DFT results

Nb5Si4 (No. 193), neutral B interstitial defect (B_i), 36-atom simulation cell, Nb-rich chemical potentials by HSE06 (remark: doubtful: it includes the strain energy of another functional's geometry) → defect formation energy 2.11 eV
ordered Ba0.75Sr0.25Au (No. 229), neutral vacancy on the Sr sublattice (V_Sr), relative to the pure elements, supercell of 32 atoms by HSE06 (remark: doubtful: it includes the strain energy of another functional's geometry) → defect formation energy 1.25 eV
TiMoS2Te2 (No. 187), neutral vacancy on the S sublattice (V_S), relative to the pure elements, supercell of 24 atoms by MACE-MPA-0 (machine-learned potential) (remark: doubtful: it includes the strain energy of another functional's geometry) → defect formation energy 1.50 eV
ordered Ga1.25Al0.75NP (No. 160), neutral Ga-on-Al antisite defect (Ga_Al) (next to 3 N and 1 P), relative to the pure elements, supercell of 48 atoms by HSE06 (remark: doubtful: it includes the strain energy of another functional's geometry) → defect formation energy 1.11 eV